Relaxed structures from a DFT study of atomic H adsorbed on Co/Si-terminated CoSi(100) precovered with 3.4 CO per nm²

They can include metastable forms and reference structures, such as a clean host or a free molecule. Learned potentials proposed many of the starting structures, and made any amorphous part.

A slab (C4Co48HO4Si48), relaxed in rev-vdW-DF2 with the first 48 atoms held:
105
Lattice="12.4992 0 0 -3.1248 9.3744 0 0 0 22.5" pbc="T T F"
Co 0 2.219 6
Co 6.25 2.219 6
Co 3.125 5.344 6
Co 9.374 5.344 6
Co 0 8.469 6
Co 6.25 8.469 6
Si 0.983 0 6.055
Si 7.232 0 6.055
Si 4.107 3.125 6.055
Si 10.357 3.125 6.055
Si 0.983 6.25 6.055
Si 7.232 6.25 6.055
Si 4.687 0.58 6.874
Si 10.937 0.58 6.874
Co 2.468 1.562 6.929
Co 8.718 1.562 6.929
Si 1.562 3.704 6.874
Si 7.812 3.704 6.874
Co -0.657 4.687 6.929
Co 5.593 4.687 6.929
Si -1.562 6.829 6.874
Si 4.687 6.829 6.874
Co 2.468 7.812 6.929
Co 8.718 7.812 6.929
Co 4.687 2.468 8.21
Co 10.937 2.468 8.21
Co 1.562 5.593 8.21
Co 7.812 5.593 8.21
Co -1.562 8.718 8.21
Co 4.687 8.718 8.21
Si 0.58 1.562 8.264
Si 6.829 1.562 8.264
Si 3.704 4.687 8.264
Si 9.954 4.687 8.264
Si 0.58 7.812 8.264
Si 6.829 7.812 8.264
Co 5.344 0 9.139
Co 11.594 0 9.139
Si 3.125 0.983 9.084
Si 9.374 0.983 9.084
Co 2.219 3.125 9.139
Co 8.469 3.125 9.139
Si 0 4.107 9.084
Si 6.25 4.107 9.084
Co -0.906 6.25 9.139
Co 5.344 6.25 9.139
Si 3.125 7.232 9.084
Si 9.374 7.232 9.084
Co 0.009 2.221 10.425
Co 6.265 2.212 10.415
Co 9.386 5.336 10.419
Co 3.138 5.351 10.424
Co 0.016 8.477 10.417
Co 6.258 8.474 10.422
Si 0.985 0.004 10.489
Si 7.235 0.01 10.499
Si 4.111 3.127 10.484
Si 10.359 3.122 10.5
Si 7.238 6.242 10.485
Si 0.986 6.261 10.492
Si 4.705 0.571 11.295
Si 10.952 0.554 11.312
Co 2.46 1.574 11.345
Si 1.574 3.697 11.294
Si 7.824 3.69 11.309
Co -0.669 4.696 11.346
Co 5.61 4.655 11.294
Si -1.552 6.817 11.293
Si 4.692 6.811 11.299
Co 8.735 7.779 11.322
Co 8.724 1.562 11.365
Co 2.46 7.816 11.358
Co 4.735 2.455 12.593
Co 10.984 2.458 12.62
Co 1.596 5.569 12.595
Co 7.857 5.589 12.608
Co -1.516 8.697 12.589
Co 4.722 8.717 12.605
Si 6.833 7.777 12.8
Si 0.594 1.493 12.864
Si 6.849 1.514 12.88
Si 3.728 4.641 12.856
Si 9.965 4.629 12.876
Si 0.599 7.743 12.869
Si 3.2 0.891 13.424
Si 0.075 4.019 13.432
Si 6.313 4.061 13.438
Co 5.328 6.175 13.408
Si 9.485 0.889 13.501
Si 3.225 7.143 13.472
Si 9.447 7.168 13.482
Co 8.458 9.271 13.473
Co 2.241 3.002 13.559
Co 8.488 2.996 13.567
Co -0.896 6.13 13.574
Co 2.222 9.264 13.559
H 8.778 8.149 14.686
C 5.445 0.019 15.309
C 2.358 3.146 15.305
C 8.566 3.127 15.317
C -0.777 6.286 15.317
O 5.512 0.132 16.456
O 8.623 3.235 16.465
O 2.443 3.26 16.451
O -0.69 6.412 16.462

A slab (C4Co48HO4Si48), relaxed in rev-vdW-DF2 with the first 48 atoms held:
105
Lattice="12.4992 0 0 -3.1248 9.3744 0 0 0 22.5" pbc="T T F"
Co 0 2.219 6
Co 6.25 2.219 6
Co 3.125 5.344 6
Co 9.374 5.344 6
Co 0 8.469 6
Co 6.25 8.469 6
Si 0.983 0 6.055
Si 7.232 0 6.055
Si 4.107 3.125 6.055
Si 10.357 3.125 6.055
Si 0.983 6.25 6.055
Si 7.232 6.25 6.055
Si 4.687 0.58 6.874
Si 10.937 0.58 6.874
Co 2.468 1.562 6.929
Co 8.718 1.562 6.929
Si 1.562 3.704 6.874
Si 7.812 3.704 6.874
Co -0.657 4.687 6.929
Co 5.593 4.687 6.929
Si -1.562 6.829 6.874
Si 4.687 6.829 6.874
Co 2.468 7.812 6.929
Co 8.718 7.812 6.929
Co 4.687 2.468 8.21
Co 10.937 2.468 8.21
Co 1.562 5.593 8.21
Co 7.812 5.593 8.21
Co -1.562 8.718 8.21
Co 4.687 8.718 8.21
Si 0.58 1.562 8.264
Si 6.829 1.562 8.264
Si 3.704 4.687 8.264
Si 9.954 4.687 8.264
Si 0.58 7.812 8.264
Si 6.829 7.812 8.264
Co 5.344 0 9.139
Co 11.594 0 9.139
Si 3.125 0.983 9.084
Si 9.374 0.983 9.084
Co 2.219 3.125 9.139
Co 8.469 3.125 9.139
Si 0 4.107 9.084
Si 6.25 4.107 9.084
Co -0.906 6.25 9.139
Co 5.344 6.25 9.139
Si 3.125 7.232 9.084
Si 9.374 7.232 9.084
Co 0.008 2.223 10.429
Co 6.268 2.231 10.427
Co 3.138 5.347 10.42
Co 9.387 5.333 10.421
Co 0.011 8.477 10.418
Co 6.259 8.46 10.414
Si 0.982 0.006 10.491
Si 7.234 0.011 10.482
Si 4.114 3.138 10.493
Si 10.36 3.117 10.505
Si 7.238 6.242 10.49
Si 0.986 6.257 10.489
Si 4.701 0.574 11.293
Si 10.944 0.555 11.312
Co 8.743 1.526 11.316
Co 2.455 1.573 11.347
Si 1.578 3.697 11.295
Si 7.83 3.684 11.309
Si -1.552 6.82 11.291
Si 4.696 6.817 11.289
Co 2.453 7.822 11.338
Co 8.734 7.784 11.32
Co -0.663 4.697 11.353
Co 5.596 4.692 11.362
Co 4.724 2.444 12.593
Co 10.98 2.46 12.635
Co 1.608 5.57 12.601
Co 7.866 5.603 12.613
Co -1.521 8.7 12.595
Co 4.711 8.701 12.578
Si 6.818 7.785 12.799
Si 0.591 1.493 12.872
Si 6.856 1.51 12.866
Si 3.73 4.617 12.874
Si 9.974 4.641 12.879
Si 0.596 7.749 12.86
Si 3.202 0.884 13.426
Co 8.452 3.045 13.418
Si 0.076 4.021 13.438
Si 3.196 7.143 13.423
Si 9.456 0.911 13.489
Si 6.355 4.023 13.474
Co 5.355 6.141 13.549
Si 9.449 7.171 13.472
Co 8.438 9.271 13.484
Co 2.24 2.994 13.57
Co -0.887 6.138 13.572
Co 2.236 9.251 13.56
H 8.742 8.134 14.671
C 5.489 0.039 15.303
C 2.328 3.127 15.318
C -0.778 6.303 15.315
C 5.478 6.283 15.295
O 5.58 0.163 16.448
O 5.568 6.403 16.44
O 2.398 3.24 16.465
O -0.697 6.442 16.459

A slab (C4Co48HO4Si48), relaxed in rev-vdW-DF2 with the first 48 atoms held:
105
Lattice="12.4992 0 0 -3.1248 9.3744 0 0 0 22.5" pbc="T T F"
Co 0 2.219 6
Co 6.25 2.219 6
Co 3.125 5.344 6
Co 9.374 5.344 6
Co 0 8.469 6
Co 6.25 8.469 6
Si 0.983 0 6.055
Si 7.232 0 6.055
Si 4.107 3.125 6.055
Si 10.357 3.125 6.055
Si 0.983 6.25 6.055
Si 7.232 6.25 6.055
Si 4.687 0.58 6.874
Si 10.937 0.58 6.874
Co 2.468 1.562 6.929
Co 8.718 1.562 6.929
Si 1.562 3.704 6.874
Si 7.812 3.704 6.874
Co -0.657 4.687 6.929
Co 5.593 4.687 6.929
Si -1.562 6.829 6.874
Si 4.687 6.829 6.874
Co 2.468 7.812 6.929
Co 8.718 7.812 6.929
Co 4.687 2.468 8.21
Co 10.937 2.468 8.21
Co 1.562 5.593 8.21
Co 7.812 5.593 8.21
Co -1.562 8.718 8.21
Co 4.687 8.718 8.21
Si 0.58 1.562 8.264
Si 6.829 1.562 8.264
Si 3.704 4.687 8.264
Si 9.954 4.687 8.264
Si 0.58 7.812 8.264
Si 6.829 7.812 8.264
Co 5.344 0 9.139
Co 11.594 0 9.139
Si 3.125 0.983 9.084
Si 9.374 0.983 9.084
Co 2.219 3.125 9.139
Co 8.469 3.125 9.139
Si 0 4.107 9.084
Si 6.25 4.107 9.084
Co -0.906 6.25 9.139
Co 5.344 6.25 9.139
Si 3.125 7.232 9.084
Si 9.374 7.232 9.084
Co 0.016 2.227 10.428
Co 6.255 2.22 10.419
Co 3.136 5.347 10.419
Co 9.386 5.351 10.424
Co 0.013 8.457 10.415
Co 6.263 8.476 10.419
Si 0.985 0 10.486
Si 7.234 0.006 10.489
Si 4.109 3.12 10.495
Si 10.36 3.137 10.494
Si 0.988 6.25 10.504
Si 7.233 6.254 10.496
Si 4.699 0.558 11.307
Si 10.951 0.568 11.295
Co 2.485 1.527 11.297
Co 8.705 1.572 11.34
Si 1.577 3.686 11.305
Si 7.812 3.69 11.307
Co 5.6 4.669 11.325
Si -1.545 6.816 11.295
Si 4.705 6.814 11.295
Co 8.709 7.819 11.348
Co -0.658 4.689 11.361
Co 2.47 7.808 11.355
Co 4.73 2.44 12.616
Co 10.972 2.44 12.594
Co 1.62 5.586 12.618
Co 7.854 5.568 12.608
Co -1.515 8.697 12.594
Co 4.737 8.717 12.589
Si 0.603 1.51 12.861
Si 6.841 1.506 12.876
Si 3.742 4.629 12.882
Si 9.975 4.612 12.87
Si 6.844 7.74 12.898
Si 0.6 7.754 12.879
Si 3.187 0.916 13.437
Si 9.451 0.885 13.426
Co 2.207 3.041 13.416
Si 9.45 7.137 13.428
Si 0.104 4.012 13.47
Si 6.306 4.054 13.487
Co 5.354 6.136 13.474
Si 3.263 7.129 13.463
Co 8.488 2.988 13.571
Co -0.9 6.132 13.562
Co 2.256 9.218 13.568
Co 8.491 9.245 13.56
H 5.381 6.477 14.934
C 11.741 0.034 15.304
C 8.595 3.145 15.316
C -0.786 6.263 15.31
C 2.342 9.358 15.315
O 11.826 0.155 16.448
O 5.532 0.094 16.462
O 8.68 3.266 16.461
O -0.707 6.376 16.456

A slab (C4Co48HO4Si48), relaxed in rev-vdW-DF2 with the first 48 atoms held:
105
Lattice="12.4992 0 0 -3.1248 9.3744 0 0 0 22.5" pbc="T T F"
Co 0 2.219 6
Co 6.25 2.219 6
Co 3.125 5.344 6
Co 9.374 5.344 6
Co 0 8.469 6
Co 6.25 8.469 6
Si 0.983 0 6.055
Si 7.232 0 6.055
Si 4.107 3.125 6.055
Si 10.357 3.125 6.055
Si 0.983 6.25 6.055
Si 7.232 6.25 6.055
Si 4.687 0.58 6.874
Si 10.937 0.58 6.874
Co 2.468 1.562 6.929
Co 8.718 1.562 6.929
Si 1.562 3.704 6.874
Si 7.812 3.704 6.874
Co -0.657 4.687 6.929
Co 5.593 4.687 6.929
Si -1.562 6.829 6.874
Si 4.687 6.829 6.874
Co 2.468 7.812 6.929
Co 8.718 7.812 6.929
Co 4.687 2.468 8.21
Co 10.937 2.468 8.21
Co 1.562 5.593 8.21
Co 7.812 5.593 8.21
Co -1.562 8.718 8.21
Co 4.687 8.718 8.21
Si 0.58 1.562 8.264
Si 6.829 1.562 8.264
Si 3.704 4.687 8.264
Si 9.954 4.687 8.264
Si 0.58 7.812 8.264
Si 6.829 7.812 8.264
Co 5.344 0 9.139
Co 11.594 0 9.139
Si 3.125 0.983 9.084
Si 9.374 0.983 9.084
Co 2.219 3.125 9.139
Co 8.469 3.125 9.139
Si 0 4.107 9.084
Si 6.25 4.107 9.084
Co -0.906 6.25 9.139
Co 5.344 6.25 9.139
Si 3.125 7.232 9.084
Si 9.374 7.232 9.084
Co 0.015 2.212 10.415
Co 6.258 2.22 10.425
Co 3.136 5.335 10.419
Co 9.387 5.351 10.424
Co 0.007 8.474 10.422
Co 6.266 8.477 10.417
Si 0.985 0.009 10.5
Si 7.235 0.004 10.489
Si 4.109 3.122 10.5
Si 10.361 3.127 10.485
Si 0.988 6.241 10.485
Si 7.235 6.261 10.492
Si 4.702 0.553 11.312
Si 10.954 0.57 11.296
Co 8.71 1.573 11.344
Si 1.574 3.689 11.31
Si 7.824 3.697 11.294
Co -0.64 4.655 11.294
Co 5.58 4.695 11.346
Si -1.558 6.81 11.299
Si 4.697 6.817 11.293
Co 2.485 7.778 11.322
Co 2.473 1.562 11.365
Co 8.71 7.815 11.358
Co 4.734 2.457 12.62
Co 10.984 2.454 12.594
Co 1.607 5.588 12.608
Co 7.845 5.568 12.595
Co -1.528 8.716 12.605
Co 4.733 8.696 12.589
Si 0.583 7.776 12.8
Si 0.598 1.512 12.883
Si 6.843 1.492 12.863
Si 3.714 4.627 12.876
Si 9.977 4.639 12.857
Si 6.847 7.742 12.869
Si 9.449 0.889 13.424
Si 6.323 4.018 13.431
Si 0.063 4.06 13.438
Co -0.922 6.174 13.407
Si 3.235 0.887 13.5
Si 9.474 7.14 13.47
Si 3.196 7.167 13.482
Co 2.208 9.27 13.473
Co 2.237 2.994 13.568
Co 8.488 3 13.56
Co 5.352 6.128 13.575
Co 8.47 9.26 13.56
H 2.528 8.148 14.685
C 2.308 3.115 15.319
C 8.594 3.137 15.307
C 5.463 6.276 15.319
C 8.556 9.364 15.312
O 11.735 0.077 16.462
O 2.356 3.212 16.468
O 8.667 3.244 16.454
O 5.541 6.392 16.465

A slab (C4Co48HO4Si48), relaxed in rev-vdW-DF2 with the first 48 atoms held:
105
Lattice="12.4992 0 0 -3.1248 9.3744 0 0 0 22.5" pbc="T T F"
Co 0 2.219 6
Co 6.25 2.219 6
Co 3.125 5.344 6
Co 9.374 5.344 6
Co 0 8.469 6
Co 6.25 8.469 6
Si 0.983 0 6.055
Si 7.232 0 6.055
Si 4.107 3.125 6.055
Si 10.357 3.125 6.055
Si 0.983 6.25 6.055
Si 7.232 6.25 6.055
Si 4.687 0.58 6.874
Si 10.937 0.58 6.874
Co 2.468 1.562 6.929
Co 8.718 1.562 6.929
Si 1.562 3.704 6.874
Si 7.812 3.704 6.874
Co -0.657 4.687 6.929
Co 5.593 4.687 6.929
Si -1.562 6.829 6.874
Si 4.687 6.829 6.874
Co 2.468 7.812 6.929
Co 8.718 7.812 6.929
Co 4.687 2.468 8.21
Co 10.937 2.468 8.21
Co 1.562 5.593 8.21
Co 7.812 5.593 8.21
Co -1.562 8.718 8.21
Co 4.687 8.718 8.21
Si 0.58 1.562 8.264
Si 6.829 1.562 8.264
Si 3.704 4.687 8.264
Si 9.954 4.687 8.264
Si 0.58 7.812 8.264
Si 6.829 7.812 8.264
Co 5.344 0 9.139
Co 11.594 0 9.139
Si 3.125 0.983 9.084
Si 9.374 0.983 9.084
Co 2.219 3.125 9.139
Co 8.469 3.125 9.139
Si 0 4.107 9.084
Si 6.25 4.107 9.084
Co -0.906 6.25 9.139
Co 5.344 6.25 9.139
Si 3.125 7.232 9.084
Si 9.374 7.232 9.084
Co 0.013 2.209 10.415
Co 6.258 2.219 10.414
Co 3.136 5.353 10.42
Co 9.388 5.356 10.43
Co 0.012 8.47 10.424
Co 6.266 8.477 10.418
Si 0.985 0 10.501
Si 7.238 0.005 10.489
Si 4.108 3.128 10.489
Si 10.357 3.127 10.486
Si 0.988 6.25 10.502
Si 7.233 6.26 10.499
Si 4.708 0.559 11.296
Si 10.954 0.566 11.297
Co 2.466 1.565 11.342
Co 8.712 1.573 11.339
Si 1.573 3.692 11.303
Si 7.81 3.691 11.306
Co -0.641 4.652 11.296
Co 5.593 4.669 11.319
Si -1.547 6.808 11.306
Si 4.707 6.816 11.295
Co 2.468 7.809 11.364
Co 8.715 7.814 11.368
Co 4.737 2.436 12.595
Co 10.985 2.45 12.595
Co 1.611 5.568 12.622
Co 7.839 5.566 12.6
Co -1.507 8.709 12.617
Co 4.738 8.717 12.59
Si 0.597 1.51 12.873
Si 6.847 1.512 12.869
Si 3.737 4.615 12.882
Si 9.973 4.635 12.861
Si 0.613 7.744 12.889
Si 6.848 7.736 12.913
Si 3.216 0.882 13.43
Si 9.45 0.893 13.427
Si 0.062 4.044 13.435
Co -0.923 6.164 13.42
Si 6.305 4.053 13.481
Co 5.345 6.13 13.47
Si 3.259 7.125 13.463
Si 9.474 7.133 13.473
Co 2.252 2.98 13.56
Co 8.49 2.998 13.562
Co 2.262 9.233 13.569
Co 8.48 9.258 13.561
H 5.376 6.478 14.929
C 11.715 0.015 15.309
C 2.338 3.126 15.307
C 8.624 3.171 15.303
C 2.366 9.369 15.316
O 8.723 3.299 16.446
O 5.57 0.108 16.462
O 11.795 0.127 16.455
O 2.403 3.235 16.454
